First-principles data

When TcRu (Pmma) is calculated with r²SCAN, the modulus of elasticity in shear is 191 GPa and the Young's modulus (Y) is 481 GPa.
We ran r²SCAN+rVV10 on monoclinic Tl3PbZrTe4I (P2_1/c) and found that its modulus of elasticity in shear is 17 GPa and its Young's modulus (Y) is 44 GPa.
We ran r²SCAN on orthorhombic Y5Pt2In4 (Pbam) and found that its modulus of elasticity in shear is 40 GPa and its Young's modulus (Y) is 102 GPa.
We ran r²SCAN+U+rVV10 on TiWCl6 (P-31m) and found that its modulus of elasticity in shear is 8 GPa and its Young's modulus (Y) is 20 GPa.
When monoclinic Au4CdP12 (P2_1/c) is calculated with r²SCAN, the modulus of elasticity in shear is 37 GPa and the Young's modulus (Y) is 96 GPa.
When monoclinic P2O3 (phosphorus(III) oxide) (P2_1/c) is calculated with r²SCAN+rVV10, the modulus of elasticity in shear is 19 GPa and the Young's modulus (Y) is 43 GPa.
When rhombohedral Ca2Nd2O3N (R-3m) is calculated with r²SCAN, the modulus of elasticity in shear is 83 GPa and the Young's modulus (Y) is 205 GPa.
We ran r²SCAN+rVV10 on monoclinic BaSbI (P2_1/m) and found that its modulus of elasticity in shear is 19 GPa and its Young's modulus (Y) is 47 GPa.
When trigonal Sc2Ge5Te9 (P31m) is calculated with r²SCAN+rVV10, the modulus of elasticity in shear is 16 GPa and the Young's modulus (Y) is 41 GPa.
We ran r²SCAN on rhombohedral Ti5B4C3 (R-3m) and found that its modulus of elasticity in shear is 227 GPa and its Young's modulus (Y) is 525 GPa.
We ran r²SCAN+U on CuMgO2 (Cmme) and found that its modulus of elasticity in shear is 93 GPa and its Young's modulus (Y) is 235 GPa.
When FeNiB2 (P21/m) is calculated with r²SCAN, the modulus of elasticity in shear is 134 GPa and the Young's modulus (Y) is 341 GPa.